When an O atom (of a hydroxyl; neighbours Zn at 2.11 Å (which has 4 O), In at 2.35 Å (6 O), In at 2.44 Å (6 O); H at 0.972 Å; 0.97 Å from the defect) at interstitial H (charge +1; as a hydroxyl; nearest metals Zn at 2.4 Å, In at 2.8 Å, In at 2.8 Å, In at 2.9 Å and In at 3.2 Å) in In-Zn-O in the amorphous phase (In:Zn at. ratio 2:1) is calculated with r²SCAN with a full core hole (remark: such values missed their lab check; a learned potential made the glass), the O K-edge absorption onset shift relative to the same atom without the defect is 1.90 eV and the E_centroid(with defect) − E_centroid(without defect) for the same atom's O K-edge absorption is 0.88 eV.
We ran r²SCAN with a full core hole on an O atom (neighbours Ga at 1.89 Å (which has 4 O), In at 2.25 Å (5 O), In at 2.29 Å (5 O), In at 2.36 Å (5 O); 2.66 Å from the defect) at an O vacancy (charge +2; the missing O was bonded to 1 In, 1 Ga and 1 Zn; nearest metals In at 2.2 Å, Zn at 2.7 Å, Ga at 2.8 Å, Zn at 3.0 Å and Zn at 3.2 Å) in low-density non-crystalline InGaZnO4 (mass density 5.24 g/cm³) (remark: such values missed their lab check; a learned potential made the glass) and found that its O K-edge absorption onset shift relative to the same atom without the defect is -0.37 eV and its E_centroid(with defect) − E_centroid(without defect) for the same atom's O K-edge absorption is -0.04 eV.